crystal  space group  system  functional  remark  result
monoclinic GaAlNAs  Cm  -  vdW-DF2  -  density of states within about 0.4 eV of the Fermi level 0.073 states/eV per atom
trigonal Co$_2$AlSi$_2$  P$\bar{3}$m1  Sn$_\text{Co}$, 1 out of 12  OFR2  -  density of states within about 0.4 eV of the Fermi level 0.257 states/eV per atom
L12 TiPd$_3$  -  -  HSE12s  -  density of states within about 0.4 eV of the Fermi level 0.534 states/eV per atom
rhombohedral Ag$_3$Ga$_2$Al$_6$  R$\bar{3}$m  neutral V$_\text{Al}$ (next to 9 Al and 3 Ga), 44-atom simulation cell  PBEsol  -  density of states within about 0.4 eV of the Fermi level 0.343 states/eV per atom
BaMg2Ag4  I4/mmm  Ca substituting for Mg, 1 in 8  HSE06  -  density of states within about 0.4 eV of the Fermi level 0.353 states/eV per atom
orthorhombic WAs  Cmcm  -  rVV10  -  density of states within about 0.4 eV of the Fermi level 0.565 states/eV per atom
cubic IrRhZnSi  F$\bar{4}$3m  neutral Si$_\text{Ir}$, 64-atom simulation cell  OFR2  -  density of states within about 0.4 eV of the Fermi level 0.449 states/eV per atom
monoclinic La$_6$GeBi$_2$Te$_3$  C2/m  neutral Ge$_\text{Te}$ (site 2 of 2), 36-atom simulation cell  optPBE-vdW  -  density of states within about 0.4 eV of the Fermi level 0.372 states/eV per atom
monoclinic La$_2$Ni$_3$Ga$_2$  P2$_1$/m  In$_\text{Ga}$, 1 out of 8  HSE06  -  density of states within about 0.4 eV of the Fermi level 0.504 states/eV per atom
trigonal W$_3$VS$_4$Se$_4$  P3m1  neutral Se$_\text{S}$ (site 3 of 4), 36-atom simulation cell  r2SCAN+D3(BJ)  -  density of states within about 0.4 eV of the Fermi level 0.105 states/eV per atom; spin polarisation near the Fermi level -41.81 %; net spin moment of the cell 2.822 μB; largest spin moment on one atom 0.958 μB
Ba2 Mo1 O6 Ti1  I4/mmm  substitutional N impurity at the O site (NO), 1 in 18  HSE06  doubtful: the cell isn't fully relaxed  density of states within about 0.4 eV of the Fermi level 0.244 states/eV per atom
monoclinic Co$_3$Tl$_2$O$_8$  C2/m  -  OFR2  -  density of states within about 0.4 eV of the Fermi level 0.642 states/eV per atom; spin polarisation near the Fermi level -27.50 %; largest spin moment on one atom 0.312 μB
orthorhombic V$_5$Ru$_6$Si  Cmmm  neutral v$_\text{V}$ (next to 8 Ru), 36-atom simulation cell  r²SCAN  -  density of states within about 0.4 eV of the Fermi level 0.912 states/eV per atom
hexagonal HfN (hafnium(III) nitride)  P6$_3$/mmc  Cl$_\text{N}$, 1 out of 16  SG4  -  density of states within about 0.4 eV of the Fermi level 0.245 states/eV per atom
Mg3Pd  P63cm  neutral Pd-on-Mg antisite (site 4 of 4), 24-atom cell  MS-PBEl  -  density of states within about 0.4 eV of the Fermi level 0.419 states/eV per atom
MgYRh  Pnma  Al substituting for Mg, 1 in 8  r2SCAN+SOC  -  density of states within about 0.4 eV of the Fermi level 0.501 states/eV per atom